Calculated properties

With PET-MAD, in a cluster expansion on structures that the potential relaxed and DFT didn't, we obtain for TiPt5Si (P4/mmm) (pair: Pt Ti) a fraction of antisite defects at 1000 K (ML potential cluster expansion) of 0.0 % and an ordering energy ΔE_ord (CE trained on ML potential energies) of 238 meV/atom.
Calculations on Pt3GaSi5 (Imm2) (pair: Ga Si) with PET-MAD, in a cluster expansion on structures that the potential relaxed and DFT didn't yield a fraction of antisite defects at 1000 K (ML potential cluster expansion) of 83.3 % and an ordering energy ΔE_ord (CE trained on ML potential energies) of 2 meV/atom.
With PET-OMATPES, in a cluster expansion on structures that the potential relaxed and DFT didn't, we obtain for MnNi8Zn3N3 (Pmmm) (pair: Mn Ni) a fraction of antisite defects at 1000 K (ML potential cluster expansion) of 88.9 % and an ordering energy ΔE_ord (CE trained on ML potential energies) of 1 meV/atom.
With PET-OMat, in a cluster expansion on structures that the potential relaxed and DFT didn't, we obtain for Nd7B8C8TeSeS3 (Aea2) (pair: Se Te) a fraction of antisite defects at 1000 K (ML potential cluster expansion) of 50 % and an ordering energy ΔE_ord (CE trained on ML potential energies) of 1 meV/atom.